We ran r²SCAN on amorphous Co70Hf18Fe12 (remark: a learned potential made the glass) and found that its harmonic phonon specific heat at 500 K is 0.304 J g⁻¹ K⁻¹ and its harmonic phonon specific heat at 600 K is 0.306 J g⁻¹ K⁻¹.